First-principles data

| crystal | space group | method | result |
|---|---|---|---|
| Ag2 In1 Pd1 Sr1 | Imm2 | DFT-r2SCAN | Fermi-level DOS projected onto Sr 4d orbitals (per eV per Sr atom) 0.45; Fermi-level DOS projected onto Pd 4d orbitals (per eV per Pd atom) 0.22; Fermi-level DOS projected onto Ag 4d orbitals (per eV per Ag atom) 0.054; Fermi-level DOS projected onto In 5s orbitals (per eV per In atom) 0.098; Fermi-level DOS projected onto In 5p orbitals (per eV per In atom) 0.76 |
| Al12 Mg16 Y1 | I-43m | DFT-r2SCAN | Fermi-level DOS projected onto Y 4d orbitals (per eV per Y atom) 0.67; Fermi-level DOS projected onto Al 3p orbitals (per eV per Al atom) 0.33 |
| Cs1 Se8 V5 | C2/m | DFT-r2SCAN | Fermi-level DOS projected onto V 3d orbitals (per eV per V atom) 0.45; Fermi-level DOS projected onto Se 4p orbitals (per eV per Se atom) 0.089 |
| B1 Ir1 Zn1 | P21/m | DFT-r2SCAN | Fermi-level DOS projected onto Ir 5d orbitals (per eV per Ir atom) 0.54; Fermi-level DOS projected onto Zn 3d orbitals (per eV per Zn atom) 0.017; Fermi-level DOS projected onto B 2p orbitals (per eV per B atom) 0.21 |
| Rh2Pd | P-3m1 | DFT-r2SCAN | Fermi-level DOS projected onto Rh 4d orbitals (per eV per Rh atom) 1.73; Fermi-level DOS projected onto Pd 4d orbitals (per eV per Pd atom) 1.22 |
| Fe1 Mn1 Nb6 | I4/mmm | DFT-r2SCAN | Fermi-level DOS projected onto Nb 4d orbitals (per eV per Nb atom) 0.77; Fermi-level DOS projected onto Mn 3d orbitals (per eV per Mn atom) 0.89; Fermi-level DOS projected onto Fe 3d orbitals (per eV per Fe atom) 0.67 |
| In2 Pd1 Pt1 Sr1 | P4/nmm | DFT-r2SCAN | Fermi-level DOS projected onto Sr 4d orbitals (per eV per Sr atom) 0.40; Fermi-level DOS projected onto Pd 4d orbitals (per eV per Pd atom) 0.24; Fermi-level DOS projected onto Pt 5d orbitals (per eV per Pt atom) 0.25; Fermi-level DOS projected onto In 5s orbitals (per eV per In atom) 0.083; Fermi-level DOS projected onto In 5p orbitals (per eV per In atom) 0.54 |
| As1 Pt5 Zr1 | P4/mmm | DFT-r2SCAN | Fermi-level DOS projected onto Zr 4d orbitals (per eV per Zr atom) 0.19; Fermi-level DOS projected onto Pt 5d orbitals (per eV per Pt atom) 0.29; Fermi-level DOS projected onto As 4s orbitals (per eV per As atom) 0.090; Fermi-level DOS projected onto As 4p orbitals (per eV per As atom) 0.33 |
| Ga3 Hf3 Ir1 | Cmcm | DFT-r2SCAN | Fermi-level DOS projected onto Hf 5d orbitals (per eV per Hf atom) 0.78; Fermi-level DOS projected onto Ir 5d orbitals (per eV per Ir atom) 0.48; Fermi-level DOS projected onto Ga 4s orbitals (per eV per Ga atom) 0.015; Fermi-level DOS projected onto Ga 4p orbitals (per eV per Ga atom) 0.18 |
| ordered ScIn0.25Ga0.75 | Pmm2 | DFT-r2SCAN | Fermi-level DOS projected onto Sc 3d orbitals (per eV per Sc atom) 1.08; Fermi-level DOS projected onto In 5s orbitals (per eV per In atom) 0.016; Fermi-level DOS projected onto In 5p orbitals (per eV per In atom) 0.33; Fermi-level DOS projected onto Ga 4s orbitals (per eV per Ga atom) 0.012; Fermi-level DOS projected onto Ga 4p orbitals (per eV per Ga atom) 0.29 |
| Bi1 Fe1 Pd6 | Fm-3m | DFT-r2SCAN | Fermi-level DOS projected onto Fe 3d orbitals (per eV per Fe atom) 0.35; Fermi-level DOS projected onto Pd 4d orbitals (per eV per Pd atom) 0.10; Fermi-level DOS projected onto Bi 6s orbitals (per eV per Bi atom) 0.022; Fermi-level DOS projected onto Bi 6p orbitals (per eV per Bi atom) 0.18 |
| Ge1 La6 S3 Se2 | C2/m | r²SCAN+rVV10 | Fermi-level DOS projected onto La 5d orbitals (per eV per La atom) 0.55; Fermi-level DOS projected onto La 4f orbitals (per eV per La atom) 0.12; Fermi-level DOS projected onto Ge 4s orbitals (per eV per Ge atom) 0.001; Fermi-level DOS projected onto Ge 4p orbitals (per eV per Ge atom) 0.16; Fermi-level DOS projected onto Se 4p orbitals (per eV per Se atom) 0.053; Fermi-level DOS projected onto S 3p orbitals (per eV per S atom) 0.043 |